Calculations on KZrSe2F (space group P21/m) with r2SCAN+rVV10 yield a density of 4.12 g cm⁻³, an energy relative to the most stable decomposition products of -22 meV per atom and a cohesive energy E$_{c}$ of 4.89 eV/atom.
Calculations on Cu2ZrSn (space group P63/mmc) with r2SCAN meta-GGA yield a density of 8.31 g cm⁻³, an energy relative to the most stable decomposition products of 15 meV per atom, a cohesive energy E$_{c}$ of 4.49 eV/atom and a N(E$_{F}$) of 0.17 per eV per atom.